Calculated properties

gas-phase dissociative electron attachment e⁻ + AlMe(OH2) → Al(OH2)⁻ (rearranged) + CH3 | r2SCAN-D4//ωB97X-D3(BJ) (remark: not checked against measurements) | E_th (thermochemical, 0 K): -0.06 eV
C2H2 on clean Cu(111), adsorbed without dissociation, 1.14/nm² | r2SCAN+rVV10 | change in surface work function due to the adsorbate: -0.50 eV
niobium metal, Mo–vacancy pair moving on the Nb sublattice, path: the lowest for long-range travel | RPBE (remark: an unconfirmed saddle) | migration barrier: 1.11 eV
gallium(III) nitride, complex formed by the F interstitial and the F interstitial, charge-state-specific ground-state geometry | DD-r2SCAN (remark: not checked against measurements) | transition level ε(1−/2−) measured from the VBM: 2.44 eV | rate of change with pressure of E_T − E_V for the (-1/-2) level: 8 meV/GPa | pressure coefficient of the energy separation from the (-1/-2) level up to the CBM: 30 meV/GPa